GFN1-xTB (tight binding) run on TiSi3C4 [No. 156] finished: calculated electronic band gap = 0.52 eV
HSE06 run on SrZnC2O6 [R-3] (remark: without LO-TO splitting) finished: highest optical phonon frequency at Γ = 1462 cm^-1
LDA run on Pb3Ga2La4Ge3 [No. 5] finished: electronic DOS in a window of about ±0.4 eV centered on the Fermi energy = 0.514 states/eV per atom
PBEsol run on RhLaGe [No. 187] (remark: without LO-TO splitting) finished: highest optical phonon frequency at Γ = 224 cm^-1
LAK run on Ni3Ba2 [No. 164] finished: electronic DOS in a window of about ±0.4 eV centered on the Fermi energy = 0.916 states/eV per atom
HSE06 run on Co2ZrBSi [No. 107] finished: lowest zone-centre optic mode frequency (negative when imaginary) = 171.1 cm^-1
PBEsol run on Ba2C3 [No. 58] finished: calculated electronic band gap = 0.86 eV
mBEEF run on Mn2CoZn [P4mm], -0.75% biaxial strain in the (100) plane finished: calculated electronic band gap = 0.00 eV
LDA run on Al3In3NP5 [No. 156], uniaxial [1-100] strain of +1% finished: cell volume per atom = 20.8 Å3/atom
HISS run on Sc2PdLi [Immm] finished: electronic DOS in a window of about ±0.4 eV centered on the Fermi energy = 0.617 states/eV per atom
PBEsol run on Ti2Pd2Zn2InAl [P-4m2] finished: K_0 = 139 GPa
optB86b-vdW run on Ca4Sr2TeSe5 [No. 12] (remark: doubtful: it includes the strain energy of another functional's geometry) finished: mixing energy relative to SrCa2Te3 and SrCa2Se3 in the P-3m1 structure = 10.40 meV per atom